First-principles data

[DFT (r2SCAN)] Na3AlF6 (P21/c), at 300 K: cubic forces at classical thermal displacements percent of harmonic = 19, four phonon percent of heat carrying phonons scattering = 24, tunnelling percent of conductivity = 38
[r²SCAN+rVV10] Ba₃Ca₂SrTe₆ (C2/m, monoclinic), at 300 K: cubic forces at classical thermal displacements percent of harmonic = 20, four phonon percent of heat carrying phonons scattering = 10, tunnelling percent of conductivity = 4
[DFT (r2SCAN)] In₂Pt₃ (P6₃/mmc, hexagonal), at 300 K: cubic forces at classical thermal displacements percent of harmonic = 19, four phonon percent of heat carrying phonons scattering = 6, tunnelling percent of conductivity = 7
[r²SCAN+U] schafarzikite-type MnO₄Sb₂, at 300 K: cubic forces at classical thermal displacements percent of harmonic = 17, four phonon percent of heat carrying phonons scattering = 20, tunnelling percent of conductivity = 13
[DFT (r2SCAN)] Ba₃Hf₂O₅S₂ (I4/mmm, tetragonal), at 300 K: cubic forces at classical thermal displacements percent of harmonic = 14, four phonon percent of heat carrying phonons scattering = 11, tunnelling percent of conductivity = 5
[DFT (r2SCAN)] CuKS₄Tb₂ (Cmcm, orthorhombic), at 300 K: cubic forces at classical thermal displacements percent of harmonic = 20, four phonon percent of heat carrying phonons scattering = 14, tunnelling percent of conductivity = 5
[DFT (r2SCAN)] S₂Sc₃Te₂ (C2/m, monoclinic), at 600 K: cubic forces at classical thermal displacements percent of harmonic = 26, four phonon percent of heat carrying phonons scattering = 9, tunnelling percent of conductivity = 5
[DFT (r2SCAN)] Cu3TeS3Cl (R3m), at 300 K: cubic forces at classical thermal displacements percent of harmonic = 26, four phonon percent of heat carrying phonons scattering = 32, tunnelling percent of conductivity = 11
[DFT (r2SCAN)] Ca5Ge2P6 (Pbam), at 300 K: cubic forces at classical thermal displacements percent of harmonic = 19, four phonon percent of heat carrying phonons scattering = 5, tunnelling percent of conductivity = 8
[r²SCAN+rVV10] BiSeTe (C2/m, monoclinic), at 300 K: cubic forces at classical thermal displacements percent of harmonic = 20, four phonon percent of heat carrying phonons scattering = 10, tunnelling percent of conductivity = 4
[r²SCAN+rVV10] Cl₃Gd₂ (C2/m, monoclinic), at 600 K: cubic forces at classical thermal displacements percent of harmonic = 30, four phonon percent of heat carrying phonons scattering = 11, tunnelling percent of conductivity = 7
[r²SCAN+rVV10] Ca₂Ga₂O₂Se₃ (P3̄m1, trigonal), at 300 K: cubic forces at classical thermal displacements percent of harmonic = 19, four phonon percent of heat carrying phonons scattering = 6, tunnelling percent of conductivity = 2
[DFT (r2SCAN)] Ir₅Sn₇ (I4mm, tetragonal), at 300 K: cubic forces at classical thermal displacements percent of harmonic = 17, four phonon percent of heat carrying phonons scattering = 5, tunnelling percent of conductivity = 9
[DFT (r2SCAN)] BiGaO3 (Pcca), at 300 K: cubic forces at classical thermal displacements percent of harmonic = 16, four phonon percent of heat carrying phonons scattering = 12, tunnelling percent of conductivity = 15
[r²SCAN+rVV10] CrW3S8 (P-6m2), at 300 K: cubic forces at classical thermal displacements percent of harmonic = 12, four phonon percent of heat carrying phonons scattering = 4, tunnelling percent of conductivity = 0.00
[DFT (r2SCAN)] perovskite DyGaO₃, at 300 K: cubic forces at classical thermal displacements percent of harmonic = 14, four phonon percent of heat carrying phonons scattering = 6, tunnelling percent of conductivity = 7
[r²SCAN+rVV10] ordered BaTe₀.₂₅Se₀.₇₅ (Pmmm, orthorhombic), at 300 K: cubic forces at classical thermal displacements percent of harmonic = 20, four phonon percent of heat carrying phonons scattering = 14, tunnelling percent of conductivity = 3
[r²SCAN+U] BaLi₂MnO₈V₂ (P3̄, trigonal), at 300 K: cubic forces at classical thermal displacements percent of harmonic = 16, four phonon percent of heat carrying phonons scattering = 8, tunnelling percent of conductivity = 11
[DFT (r2SCAN)] cubic FeGe, at 300 K: cubic forces at classical thermal displacements percent of harmonic = 19, four phonon percent of heat carrying phonons scattering = 5, tunnelling percent of conductivity = 4
[DFT (r2SCAN)] K3GaO3 (C2/m), at 300 K: cubic forces at classical thermal displacements percent of harmonic = 21, four phonon percent of heat carrying phonons scattering = 15, tunnelling percent of conductivity = 25
[DFT (r2SCAN)] Pt2In3 (P-3m1), at 300 K: cubic forces at classical thermal displacements percent of harmonic = 22, four phonon percent of heat carrying phonons scattering = 9, tunnelling percent of conductivity = 5
[r²SCAN+U] B₂O₄V (C2/c, monoclinic), at 600 K: cubic forces at classical thermal displacements percent of harmonic = 15, four phonon percent of heat carrying phonons scattering = 5, tunnelling percent of conductivity = 4
[DFT (r2SCAN)] ordered BeGeAs₁.₅P₀.₅ (C2, monoclinic), at 300 K: cubic forces at classical thermal displacements percent of harmonic = 15, four phonon percent of heat carrying phonons scattering = 5, tunnelling percent of conductivity = 0.00
[r²SCAN+rVV10] Ho₂MgSe₄ spinel, at 600 K: cubic forces at classical thermal displacements percent of harmonic = 28, four phonon percent of heat carrying phonons scattering = 19, tunnelling percent of conductivity = 9